{"compound": "near-interface oxygen interstitial in SiO2/4H-SiC(11-20)", "system": "7.4 Å into 4H-SiC from interface 2, configuration with 1 C + 2 Si neighbours in the +2 state and 4 Si neighbours in the -2 state", "method": "HSE06 hybrid DFT", "remark": "one site in one model; one charge is only metastable; this method missed its lab check", "thermodynamic transition level ε(0/-1) relative to the valence band maximum of amorphous SiO2 [eV]": 5.65, "E_c − E(0/-1), amorphous SiO2 [eV]": 1.82}
{"compound": "hydrogen at an interstitial site near the junction of orthorhombic-phase HfO2(100) and amorphous SiO2", "system": "within amorphous SiO2, 1.8 Å off interface 1, attached to 1 O in charge state q = +1, to 1 Si in charge state q = -1", "method": "HSE06 hybrid DFT", "remark": "one site in one model; a metastable level; the H stays a proton, with its electrons on the stack's own atoms; this method missed its lab check", "thermodynamic transition level ε(0/-1) relative to the valence band maximum of amorphous SiO2 [eV]": 2.82, "E_c − E(0/-1), amorphous SiO2 [eV]": 4.65}